Calculated properties

At the r²SCAN level, a MgAg₈Sn₂(100) slab (space group No. 12) (14.6 Å slab) shows a surface energy of 0.69 J/m². At the r2SCAN+rVV10 level, a CaCoNiSi₂(100) slab (space group No. 119) (3.9 Å slab) shows a surface energy of 1.83 J/m². At the GGA-PBEsol level, a Sc₄IrCu₂Zn(10-10) slab (space group No. 166) (5.3 Å slab) shows a surface energy of 1.67 J/m². According to MACE-MPA-0 (machine-learned potential), a Ba₂AgO₄(100) slab (space group No. 139) (10.3 Å slab) has a surface energy of 0.76 J/m². At the r²SCAN level, a Zr₆GaBi₂(10-10) slab (space group No. 189) (13.3 Å slab) shows a surface energy of 1.44 J/m². At the AM05 level, a CaCuO₂(110) slab (space group No. 65) (8.1 Å slab) (remark: doubtful: it includes the strain energy of another functional's geometry) shows a surface energy of 1.25 J/m². According to PET-OMat-S (machine-learned potential), the (010) surface of RbNa2AuO2 (space group Pnnm) (10.1 Å film) has a surface energy of 0.40 J/m². At the WC level, the (110) surface of Zr5Ru4Cu (space group P4/mmm) (9.1 Å film) (remark: doubtful: it includes the strain energy of another functional's geometry) shows a surface energy of 2.27 J/m². At the GGA-PBEsol level, the (110) surface of LiBi (space group P4/mmm) (16.5 Å film) (remark: doubtful) shows a surface energy of 0.42 J/m². At the BEEF-vdW level, a RuCuAl₂(110) slab (space group No. 225) (10.5 Å slab) (remark: doubtful: it includes the strain energy of another functional's geometry) shows a surface energy of 1.46 J/m². At the HSE level, a BaSrCu₂Si₂(11-20) slab (space group No. 164) (4.1 Å slab) (remark: doubtful: it includes the strain energy of another functional's geometry) shows a surface energy of 0.81 J/m². At the GGA-PBEsol level, the (100) surface of Zr2Co2Sn (space group Cmmm) (5.8 Å film) shows a surface energy of 1.99 J/m². At the r²SCAN level, an Y₂IrIn(110) slab (space group No. 123) (7.3 Å slab) shows a surface energy of 1.13 J/m². At the HSE level, the (11-20) surface of RbY2TlS4 (space group P-6m2) (8.0 Å film) shows a surface energy of 0.58 J/m². According to BEEF-vdW, a Ti₂Co₂Pd(100) slab (space group No. 127) (10.1 Å slab) (remark: doubtful: it includes the strain energy of another functional's geometry) has a surface energy of 2.10 J/m². According to GGA-PBEsol, a Pd₃Sn(100) slab (space group No. 139) (6.1 Å slab) has a surface energy of 1.55 J/m².